Simulation summary

We ran PBEsol on Mg$_5$VO$_6$(010) [C2/m, no. 12] (9.0 Å thin film) (remark: doubtful) and found that its work function φ is 3.5 eV. When delafossite copper gallium oxide(10$\bar{1}$0) (5.1 Å thin film) is calculated with PBEsol (remark: doubtful), the work function φ is 5.2 eV. When V$_4$W$_5$(010) [C2/m, no. 12] (4.3 Å thin film) is calculated with HSE03, the work function φ is 4.7 eV. We ran PBEsol on Au$_3$Ag$_2$In$_2$(001) [C2/m, no. 12] (12.9 Å thin film) and found that its work function φ is 4.8 eV. We ran r2SCAN on BaRh$_2$GeP(100) [I4mm, no. 107] (4.0 Å thin film) and found that its work function φ is 4.2 eV. When the point defect $\mathrm{In_{Pt}}$ (next to 6 Se) in a sheet of ordered PtS$_{0.5}$Se$_{1.5}$ (1 of 12 replaced) is calculated with HSE06 (remark: doubtful), the work function φ is 6.3 eV. When the (001) surface of Nb3N [Pnma] (8.1 Å film) is calculated with HSE06, the work function φ is 3.4 eV. When CoNi$_2$Se$_4$(010) [C2/m, no. 12] (3.6 Å thin film) is calculated with HSE06, the work function φ is 5.1 eV. We ran MGGAC on a thin film exposing the (010) face of NbW$_2$Mo (~9 Å thick, indexed on the ordered crystal's axes) and found that its work function φ is 4.7 eV. We ran WC on the (110) surface of TiRuRhAl [F-43m] (4.3 Å film) and found that its work function φ is 4.7 eV. When a thin film exposing the (110) face of Y$_3$Au$_2$Zn (~13 Å thick, outermost Au replaced by Ag) is calculated with PBEsol, the work function φ is 3.4 eV. When CrRu$_2$(10$\bar{1}$0) [P6$_3$/mmc, no. 194] (10.7 Å thin film) is calculated with r2SCAN (remark: doubtful), the work function φ is 4.2 eV.